At the SevenNet-l3i5 (machine-learned potential) level, AgAcPb2Se4 in I4/mmm shows an enthalpy of formation of -0.89 eV/atom.
According to r2SCAN meta-GGA, cubic K3NbS4 in I-43m, No. 217 has an enthalpy of formation of -1.45 eV/atom.
At the DFT-LDA level, As2S2Te in R3m shows an enthalpy of formation of -0.15 eV/atom.
According to DFT (PBEsol), rhombohedral SnPbTe2 in R-3m, No. 166 has an enthalpy of formation of -0.33 eV/atom.